Calculated properties

Formula, Space group, System, Method, Remark, Result
ordered Mg0.5Zn0.5O, Pmc21, "Y-on-Mg substitution, 1/8 substitution", vdW-DF-C09, doubtful: it includes the strain energy of another functional's geometry, substitution energy -0.79 eV
CrBr3, R-3, "neutral Cr vacancy, 32-atom cell", r²SCAN+rVV10, -, net spin moment of the cell 18 μB; largest spin moment on one atom 3.031 μB